Computed values

At the r²SCAN with HSE06 band edges level, the titanium self-interstitial (Ti_i) in rhombohedral barium titanium oxide (in the growth environment that most promotes this defect) (remark: further charges may be stable) shows a formation energy at the VBM for charge state +2 of -2.31 eV.
According to r²SCAN+rVV10 with HSE06 band edges, tin incorporated on the bismuth sublattice (Sn_Bi) in smirnite (Bi2O5Te) (4c site (0.38, 0.25, 0.48), most favorable growth conditions for this defect) has a formation energy at the VBM for charge state +1 of -0.53 eV.
At the r²SCAN with HSE06 band edges level, Hf on Y's site in A-type Y2O3 (P-3m1) (in the growth that favours it most) shows a formation energy at the VBM for charge state +1 of -3.50 eV and a formation energy at the VBM for charge state -1 of 6.95 eV.
At the r²SCAN with HSE06 band edges level, the strontium self-interstitial (Sr_i) in Sr2OCN2 (R-3m, rhombohedral) (in the growth environment that most promotes this defect) (remark: further charges may be stable) shows a formation energy at the VBM for charge state +1 of -0.53 eV.
At the r²SCAN+rVV10 with HSE06 band edges level, Sr on Ba's site in BaTe (P63/mmc) (in the growth that favours it most) shows a formation energy at the VBM for charge state 0 of 0.24 eV.
According to r²SCAN with HSE06 band edges, bismuth on the terbium site (Bi_Tb) in Bi2TbO4Br (P4/mmm, tetragonal) (in the growth environment that most promotes this defect) (remark: further charges may be stable) has a formation energy at the VBM for charge state +1 of -0.51 eV and a formation energy at the VBM for charge state 0 of 0.07 eV.
According to r²SCAN with HSE06 band edges, fluorine incorporated on the oxygen sublattice (F_O) in SrBa5O6 (C2/m, monoclinic) (Wyckoff 8j, (x, y, z) = (0.24, 0.34, 0.74), defect E_f minimized over growth conditions) (remark: further charges may be stable) has a formation energy at the VBM for charge state 0 of 0.31 eV.
At the r²SCAN with HSE06 band edges level, gadolinium incorporated on the magnesium sublattice (Gd_Mg) in MgSiAsP (Cc, monoclinic) (in the growth environment that most promotes this defect) shows a formation energy at the VBM for charge state +1 of 0.84 eV.
At the r²SCAN with HSE06 band edges level, chlorine incorporated on the oxygen sublattice (Cl_O) in ζ-niobia (Wyckoff site 8f, x = 0.11, y = 0.45, z = 0.97, optimal growth conditions for forming this defect) (remark: further charges may be stable) shows a formation energy at the VBM for charge state +1 of -2.01 eV and a formation energy at the VBM for charge state 0 of 1.51 eV.
According to r²SCAN with HSE06 band edges, the magnesium self-interstitial (Mg_i) in ZnMg2P2 (P3m1, trigonal) (in the growth environment that most promotes this defect) (remark: further charges may be stable) has a formation energy at the VBM for charge state +2 of 0.45 eV, a formation energy at the VBM for charge state +1 of 1.69 eV and a formation energy at the VBM for charge state 0 of 2.79 eV.
At the r²SCAN with HSE06 band edges level, interstitial hydrogen (H_i) in ZnBa2N2 (I4/mmm, tetragonal) (in the growth environment that most promotes this defect) shows a formation energy at the VBM for charge state +1 of -0.50 eV.
At the r²SCAN+rVV10 with HSE06 band edges level, a bismuth monovacancy (V_Bi) in Bi2Ba4O (I4mm, tetragonal) (2a site at x = 0, y = 0, z = 0.53, growth conditions giving the lowest defect formation energy) shows a formation energy at the VBM for charge state +3 of -0.67 eV, a formation energy at the VBM for charge state +2 of -1.18 eV, a formation energy at the VBM for charge state +1 of -0.49 eV and a formation energy at the VBM for charge state 0 of 0.58 eV.
According to r²SCAN with HSE06 band edges, chlorine incorporated on the oxygen sublattice (Cl_O) in zinc gallium oxide (Imma, orthorhombic) (8i site at (0.24, 0.25, 1.0), under the growth conditions most favorable for the defect) (remark: further charges may be stable) has a formation energy at the VBM for charge state +1 of -0.62 eV.
At the r²SCAN with HSE06 band edges level, nickel incorporated on the yttrium sublattice (Ni_Y) in yttrium oxide fluoride (Pnma, orthorhombic) (in the growth environment that most promotes this defect) shows a formation energy at the VBM for charge state +1 of 0.79 eV.
At the r²SCAN with HSE06 band edges level, interstitial Y in Y6SeO12 (R-3) (in equilibrium with the phases into which the crystal would decompose) (remark: further charges may be stable) shows a formation energy at the VBM for charge state +3 of -0.18 eV.
At the r²SCAN with HSE06 band edges level, the gallium self-interstitial (Ga_i) in ordered Ga0.75Al0.25N (Cm, monoclinic) (in the growth environment that most promotes this defect) shows a formation energy at the VBM for charge state +3 of 0.35 eV, a formation energy at the VBM for charge state +2 of 3.01 eV and a formation energy at the VBM for charge state +1 of 5.38 eV.
At the r²SCAN with HSE06 band edges level, bismuth on the neodymium site (Bi_Nd) in Bi2NdO4Br (P4/mmm, tetragonal) (in the growth environment that most promotes this defect) shows a formation energy at the VBM for charge state +1 of -0.60 eV and a formation energy at the VBM for charge state 0 of 0.02 eV.
According to r²SCAN with HSE06 band edges, silicon on the magnesium site (Si_Mg) in magnesium metasilicate orthopyroxene (8c site (0.14, 0.12, 0.15), most favorable growth conditions for this defect) (remark: further charges may be stable) has a formation energy at the VBM for charge state +1 of -0.68 eV.
At the r²SCAN with HSE06 band edges level, Sb on Ge's site in TiGeO4 (P21/c) (in the growth that favours it most) (remark: further charges may be stable) shows a formation energy at the VBM for charge state +1 of -2.33 eV and a formation energy at the VBM for charge state 0 of 0.67 eV.
At the r²SCAN with HSE06 band edges level, antimony incorporated on the germanium sublattice (Sb_Ge) in ZnBa2Ge2O7 (P-42_1m, tetragonal) (in the growth environment that most promotes this defect) shows a formation energy at the VBM for charge state +1 of -1.69 eV, a formation energy at the VBM for charge state 0 of 1.46 eV and a formation energy at the VBM for charge state -1 of 5.02 eV.
At the r²SCAN with HSE06 band edges level, iron incorporated on the gallium sublattice (Fe_Ga) in beta-gallia (C2/m, monoclinic) (4i site at (0.34, 0, 0.19), under the growth conditions most favorable for the defect) shows a formation energy at the VBM for charge state +2 of -2.02 eV, a formation energy at the VBM for charge state +1 of -1.14 eV and a formation energy at the VBM for charge state 0 of 0.28 eV.
According to r²SCAN with HSE06 band edges, carbon incorporated on the oxygen sublattice (C_O) in Ba3V2O18P4 (P-1, triclinic) (2i site at (0.05, 0.48, 0.13), in equilibrium with the host's decomposition products) (remark: further charges may be stable) has a formation energy at the VBM for charge state +3 of 0.46 eV and a formation energy at the VBM for charge state +2 of 1.52 eV.
At the r²SCAN with HSE06 band edges level, iron incorporated on the hafnium sublattice (Fe_Hf) in hafnium dioxide (Pca2_1, orthorhombic) (in the growth environment that most promotes this defect) shows a formation energy at the VBM for charge state +4 of 0.24 eV, a formation energy at the VBM for charge state +3 of -0.10 eV, a formation energy at the VBM for charge state +1 of 0.67 eV, a formation energy at the VBM for charge state 0 of 1.88 eV, a formation energy at the VBM for charge state -1 of 3.31 eV and a formation energy at the VBM for charge state -2 of 7.06 eV.
At the r²SCAN with HSE06 band edges level, a scandium monovacancy (V_Sc) in bismuth scandium oxide (R3c, rhombohedral) (in the growth environment that most promotes this defect) shows a formation energy at the VBM for charge state +3 of 1.87 eV.
According to r²SCAN with HSE06 band edges, manganese incorporated on the zinc sublattice (Mn_Zn) in ordered ZnSe0.75S0.25 (P-43m, cubic) (in the growth environment that most promotes this defect) has a formation energy at the VBM for charge state +2 of 0.67 eV, a formation energy at the VBM for charge state +1 of 0.20 eV and a formation energy at the VBM for charge state 0 of 0.18 eV.
At the r²SCAN with HSE06 band edges level, Al on Hf's site in Sr3CaHf4O12 (Pm) (site 2c at 0.99 0.25 0.47, in the growth that favours it most) shows a formation energy at the VBM for charge state 0 of 1.94 eV and a formation energy at the VBM for charge state -1 of 3.08 eV.
At the r²SCAN with HSE06 band edges level, niobium incorporated on the uranium sublattice (Nb_U) in UCaBa2O6 (C2/m, monoclinic) (in the growth environment that most promotes this defect) shows a formation energy at the VBM for charge state 0 of 1.01 eV and a formation energy at the VBM for charge state -1 of 2.03 eV.
According to r²SCAN with HSE06 band edges, carbon incorporated on the nitrogen sublattice (C_N) in Hf3O3N2 (Cm, monoclinic) (2a site at x = 0.56, y = 0, z = 0.36, growth conditions giving the lowest defect formation energy) (remark: further charges may be stable) has a formation energy at the VBM for charge state +2 of 0.36 eV.
According to r²SCAN with HSE06 band edges, tantalum on the aluminum site (Ta_Al) in aluminum orthotantalate (C2/m, monoclinic) (in the growth environment that most promotes this defect) has a formation energy at the VBM for charge state 0 of 1.64 eV.
According to r²SCAN+rVV10 with HSE06 band edges, the mercury self-interstitial (Hg_i) in ordered Mg0.25Hg0.75Se (P-43m, cubic) (in the growth environment that most promotes this defect) (remark: further charges may be stable) has a formation energy at the VBM for charge state +2 of -0.71 eV, a formation energy at the VBM for charge state +1 of 0.04 eV and a formation energy at the VBM for charge state 0 of 0.80 eV.
At the r²SCAN with HSE06 band edges level, sulfur incorporated on the fluorine sublattice (S_F) in tilasite (CaMgAsO4F) (in the growth environment that most promotes this defect) (remark: further charges may be stable) shows a formation energy at the VBM for charge state +2 of -0.78 eV.
According to r²SCAN with HSE06 band edges, aluminum incorporated on the germanium sublattice (Al_Ge) in AgGeSbO5 (C2/c, monoclinic) (in the growth environment that most promotes this defect) (remark: further charges may be stable) has a formation energy at the VBM for charge state 0 of 1.27 eV and a formation energy at the VBM for charge state -1 of 2.37 eV.